Computed values

InP:S (F-43m, N_S = 7.3×10²⁰ cm⁻³, 3.7% of P sites), periodically repeated neutral impurities, r2SCAN+rVV10 lattice of the pure host
functional: r²SCAN
remark: not checked against measurements
spin-orbit correction to the Fermi energy measured from the conduction band minimum of the undoped host with rigid bands at the same electron density: -0.002 eV

SiGe (F-43m) with Al on 3.12% of the Ge sites (7.3×10²⁰ cm⁻³), ordered alloy, periodic array of neutral dopants, at the undoped r2SCAN lattice
functional: r²SCAN
remark: not checked against measurements
Δ(E$_{V}$ − E$_{F}$) due to SOC for the undoped host with rigid bands at the same hole concentration p: 0.055 eV

Ti-doped In$_{2}$O$_{3}$ (Ia-3, 9.5×10²⁰ cm⁻³, 3.12% of In sites substituted), periodic array of neutral dopants, site beside 6 O, at the undoped r2SCAN lattice, site symmetry 2
functional: r²SCAN
remark: not checked against measurements; another form is close in energy, and other methods may prefer it
spin-orbit correction to the Fermi energy measured from the conduction band minimum of the undoped host with rigid bands at the same electron density: -0.001 eV

S-site-doped 2H-WS$_{2}$ (P63/mmc) with an atomic ratio Br/(S + Br) of 1.56% (5.7×10²⁰ cm⁻³), undoped r2SCAN+rVV10 cell shape and volume, layered bulk with periodically placed neutral dopants
functional: r²SCAN on r²SCAN+rVV10 geometries
remark: not checked against measurements
spin-orbit correction to the Fermi energy measured from the conduction band minimum of the undoped host with rigid bands at the same electron density: -0.004 eV

InAs (F-43m) with C on 6.25% of the As sites (1.1×10²¹ cm⁻³), periodic array of neutral dopants, at the undoped r2SCAN+rVV10 lattice
functional: r²SCAN
remark: not checked against measurements
Δ(E$_{V}$ − E$_{F}$) due to SOC for the undoped host with rigid bands at the same hole concentration p: 0.102 eV

GaAs:Zn (F-43m, N_Zn = 6.9×10²⁰ cm⁻³, 3.12% of Ga sites), periodic neutral impurities, r2SCAN lattice of the undoped host
functional: r²SCAN
remark: not checked against measurements
Δ(E$_{V}$ − E$_{F}$) due to SOC for the undoped host with rigid bands at the same hole concentration p: 0.097 eV

SiGe:Al (F-43m, N_Al = 8.7×10²⁰ cm⁻³, 3.7% of Ge sites), ordered alloy, neutral dopants in a periodic supercell, undoped r2SCAN lattice parameters
functional: r²SCAN
remark: not checked against measurements
Δ(E$_{V}$ − E$_{F}$) due to SOC for the undoped host with rigid bands at the same hole concentration p: 0.055 eV

SnO$_{2}$ (tetragonal, P42/mnm) with 4.17% As occupancy of the Sn site (1.1×10²¹ cm⁻³), periodic neutral impurities, r2SCAN lattice of the undoped host
functional: r²SCAN
remark: not checked against measurements
spin-orbit correction to the Fermi energy measured from the conduction band minimum of the undoped host with rigid bands at the same electron density: -0.001 eV

S-site-doped 2H-WS$_{2}$ (P63/mmc) with an atomic ratio P/(S + P) of 2.08% (7.7×10²⁰ cm⁻³), undoped r2SCAN+rVV10 cell shape and volume, layered bulk with periodically placed neutral dopants
functional: r²SCAN on r²SCAN+rVV10 geometries
remark: not checked against measurements
Δ(E$_{V}$ − E$_{F}$) due to SOC for the undoped host with rigid bands at the same hole concentration p: -0.001 eV

Si$_{3}$Ge (space group P-4m2) in which As replaces 1.56% of the Ge atoms (1.9×10²⁰ cm⁻³), ordered alloy, neutral dopants in a periodic supercell, undoped r2SCAN lattice parameters
functional: r²SCAN
remark: not checked against measurements
spin-orbit correction to the Fermi energy measured from the conduction band minimum of the undoped host with rigid bands at the same electron density: 0.000 eV

ZnO:Si (P6₃mc) with [Si] = 5.9×10²⁰ cm⁻³ (1.39% of Zn sites), periodic neutral impurities, r2SCAN lattice of the undoped host
functional: r²SCAN
remark: not checked against measurements
spin-orbit correction to the Fermi energy measured from the conduction band minimum of the undoped host with rigid bands at the same electron density: 0.001 eV

Si$_{3}$Ge (space group P-4m2) in which As replaces 2.08% of the Si atoms (7.5×10²⁰ cm⁻³), ordered alloy, periodic array of neutral dopants, site beside 2 Si and 2 Ge, at the undoped r2SCAN lattice, site symmetry mm2
functional: r²SCAN
remark: not checked against measurements; another form is close in energy, and other methods may prefer it
spin-orbit correction to the Fermi energy measured from the conduction band minimum of the undoped host with rigid bands at the same electron density: 0.000 eV